Ti at the Mo(110)/TaN(0001) coincidence interface with N-terminated WC-type TaN, Γ = 1/1.05 atoms/nm², 15:14 interface supercell, twisted by 0.4°, TaN lattice strained 1.4% and -0.7% | RPBE (remark: the same calculation in r2SCAN missed its lab check; an idealized interface, with no sites tried inside the TaN; the fracture surfaces are metastable) | Rice-Wang change in the work of separation per solute atom (negative if embrittling) (solute on the Mo fracture surface) 0.77 eV
O-site N dopant in amorphous InGaZnO (In/Ga/Zn = 2/1/2), average over sites | HSE06 (relaxed in HSE06) (remark: a learned potential made the glass; not checked against measurements, and a related check on crystals missed) | reaction energy of filling the O vacancy (negative if favourable) (from ½N2, charge 0 when empty and -1 when filled, Fermi level at the conduction band minimum) 0.37 eV